CoGeNiSi(001) in No. 4, 13.6 Å film; GGA-PBE (remark: doubtful: it includes the strain energy of another functional's geometry); surface energy 1.2 J/m²
Pd-Pb compound PdPb2 in No. 140, (100) face, 10.5 Å film; MACE-MPA-0 (machine-learned potential); surface energy 0.5 J/m²